According to DFT-r2SCAN, a Zn atom (bonded to 4 O; 3.69 Å from the defect) at an O vacancy holding one H (charge +1; as H on metal; the missing O was bonded to 3 In and 1 Zn; nearest metals In at 2.1 Å, In at 2.1 Å, In at 2.5 Å, Zn at 2.7 Å and Ga at 3.1 Å) in a-InGaZnO4 model prepared by cooling at 3 K/ps (remark: such values missed their lab check; a learned potential made the glass) has a ⁶⁷Zn quadrupole coupling constant (C_Q) of 18.4 MHz and an electric-field-gradient (EFG) asymmetry η of 0.63.